First-principles data

According to rev-vdW-DF2, RhCl2 adsorbed on the I-precovered (4.9 nm⁻²), Al/Rh-terminated RhAl(110) surface (1.01 nm² surface supercell) has a shortest bond from adsorbate Rh to surface Al of 2.49 Å, a shortest bond from adsorbate Rh to surface Rh of 2.93 Å, a shortest bond from adsorbate Cl to surface Al of 2.33 Å, a shortest bond from adsorbate Cl to surface Rh of 2.51 Å and a longest Rh-Cl bond length within the adsorbate of 2.36 Å.